crystal	space group	method	result	experiment
rhombohedral Ba₄CdRe₂O₁₂	#160	HSE	theoretical smallest direct gap 3.33 eV; theoretical Eg^SOC 3.27 eV; theoretical minimum vertical band gap in the presence of SOC 3.27 eV	-
monoclinic Cs₃CeBi₂Se₆	#12	r2SCAN+rVV10	unsigned on-site spin magnetic moment (Ce, w/ SOC) 1.01 μB; net spin magnetic moment including spin–orbit interaction 0.99 μB per formula unit	-
monoclinic CrPS₄	#12	r2SCAN+rVV10	Neel temperature 35 K; TMF 107 K; paramagnetic Curie–Weiss temperature 107 K; spin wave (SW) bandwidth WSW 40 meV	Néel temperature = 36 K (bulk, A-type, approximate)
monoclinic Sr₂AsH	#14	r2SCAN+rVV10 shifted to the HSE06 gap	theoretical optical absorption onset relative to Eg 0.21 eV; E_onset (direct absorption, α = 10/μm) 2.70 eV; α at 589 nm (direct transitions only) 0.00 per μm; ideal solar conversion efficiency of a 0.5 micron thick PV cell without phonon-assisted absorption 13.6 %	-
monoclinic AgHfO(PO₄)	#15	r²SCAN	second-order elastic constant C46 4.0 GPa	-
TaNi2Pt5	Pbam	r²SCAN	largest magnetic moment from the spin density integrated over an atomic sphere 0.57 μB; energy of the lowest competing magnetic order relative to the lowest altermagnetic order -18 meV per magnetic atom	-
tetragonal Sr₂Ag₂NiO₂Se₂	#139	r²SCAN	K0 76 GPa	-
orthorhombic ZrVAl	#74	r²SCAN	Vzz(Zr) -4.28 ×10²¹ V/m²; EFG asymmetry (Zr) 0.23; magnitude of e²qQ/h at the Zr site 18.2 MHz; highest NQR transition frequency for Zr 5.40 MHz; Vzz(V) -1.56 ×10²¹ V/m²; EFG asymmetry (V) 0.30	-